Task: estimate the ωB97X-D3(BJ) result for gaseous C2HF3⁻ (doublet, anion of: trifluoroethylene) (remark: the ion is at best metastable).
Answer: zero-point vibrational energy (ZPVE) 0.694 eV, ω_min (harmonic) 138 1/cm and highest harmonic vibrational frequency 3122 1/cm